subsurface hydrogen occupying an interstitial position in Rh(100), 15.5 H/nm² adlayer (9 per cell), weakest-bound atom placed in its most stable position 2.15 to 4.3 Å beneath the surface, all others adsorbed; RPBE on rescaled rev-vdW-DF2 geometries (remark: the same calculation in rev-vdW-DF2 missed its lab check on pure metals); energy relative to H on the surface: 0.50 eV